Computed values

Formula & Symmetry & Case & Functional & Remark & Result \\
\hline
1T-TiS2 & P-3m1 & electrons & HSE06 + spin-orbit coupling & - & Seebeck coefficient at 600 K (doping 1e+18 per cm³) -438 μV/K; Seebeck coefficient at 600 K (doping 1e+19 per cm³) -478 μV/K; Seebeck coefficient at 600 K (doping 1e+20 per cm³) -288 μV/K; Seebeck coefficient at 600 K (doping 1e+21 per cm³) -127 μV/K \\
AgHg$_2$AlS$_4$ & I$\bar{4}$2m, No. 121 & n-type carriers & HSE06 + spin-orbit coupling & - & Seebeck coefficient at 600 K (doping 1e+18 per cm³) -357 μV/K; Seebeck coefficient at 600 K (doping 1e+19 per cm³) -174 μV/K; Seebeck coefficient at 600 K (doping 1e+20 per cm³) -55 μV/K \\
MgB$_{12}$C$_2$ & C2/c, No. 15 & free holes & HSE06 + spin-orbit coupling & - & Seebeck coefficient at 600 K (doping 1e+18 per cm³) 678 μV/K; Seebeck coefficient at 600 K (doping 1e+19 per cm³) 480 μV/K; Seebeck coefficient at 600 K (doping 1e+20 per cm³) 287 μV/K; Seebeck coefficient at 600 K (doping 1e+21 per cm³) 121 μV/K \\
BaSrZrSnO$_6$ & F$\bar{4}$3m, No. 216 & n-type carriers & HSE06 + spin-orbit coupling & - & Seebeck coefficient at 600 K (doping 1e+18 per cm³) -546 μV/K; Seebeck coefficient at 600 K (doping 1e+19 per cm³) -358 μV/K; Seebeck coefficient at 600 K (doping 1e+20 per cm³) -217 μV/K; Seebeck coefficient at 600 K (doping 1e+21 per cm³) -121 μV/K \\
parkerite-type Rh$_3$Bi$_2$S$_2$ & - & free holes & r2SCAN + spin-orbit coupling & The undoped crystal's own electrons and holes change the coefficient by 10 μV/K or more up to 10²¹ per cm³ at 300 K, up to 10²¹ at 600 K and up to 10²¹ at 900 K, and the second set's often at heavier doping and lower temperature too. Those values, of which some even have their sign reversed, hang on the overlap, and on giving electrons and holes the same relaxation time. r2SCAN can close a real gap & Seebeck coefficient at 600 K (doping 1e+18 per cm³) 4 μV/K; Seebeck coefficient at 600 K (doping 1e+19 per cm³) 4 μV/K; Seebeck coefficient at 600 K (doping 1e+20 per cm³) 4 μV/K; Seebeck coefficient at 600 K (doping 1e+21 per cm³) 0 μV/K \\
Hg$_2$ZnSe$_3$ & Cc, No. 9 & n-type carriers & HSE06 + spin-orbit coupling & - & Seebeck coefficient at 600 K (doping 1e+18 per cm³) -220 μV/K; Seebeck coefficient at 600 K (doping 1e+19 per cm³) -86 μV/K \\
SrAlGeF & P4/nmm, No. 129 & n-type carriers & r2SCAN + spin-orbit coupling & The undoped crystal's own electrons and holes change the coefficient by 10 μV/K or more up to 10²⁰ per cm³ at 300 K, up to 10²⁰ at 600 K and up to 10²⁰ at 900 K, and the second set's often at heavier doping and lower temperature too. Those values, of which some even have their sign reversed, hang on the overlap, and on giving electrons and holes the same relaxation time. r2SCAN can close a real gap. HSE06 gives these bands no gap & Seebeck coefficient at 600 K (doping 1e+18 per cm³) 52 μV/K; Seebeck coefficient at 600 K (doping 1e+19 per cm³) 49 μV/K; Seebeck coefficient at 600 K (doping 1e+20 per cm³) 13 μV/K; Seebeck coefficient at 600 K (doping 1e+21 per cm³) -49 μV/K \\
Ba$_2$Sc$_2$(B$_2$O$_5$)(BO$_3$)$_2$ & C2/c, No. 15 & free holes & HSE06 + spin-orbit coupling & - & Seebeck coefficient at 600 K (doping 1e+18 per cm³) 734 μV/K; Seebeck coefficient at 600 K (doping 1e+19 per cm³) 535 μV/K; Seebeck coefficient at 600 K (doping 1e+20 per cm³) 337 μV/K; Seebeck coefficient at 600 K (doping 1e+21 per cm³) 138 μV/K \\